Q: What does HISS give for the (010) surface of TaWMo2 (space group Imm2) (4.5 Å film) (remark: doubtful: it includes the strain energy of another functional's geometry)?
A: The γ_surf is 3.5 J/m².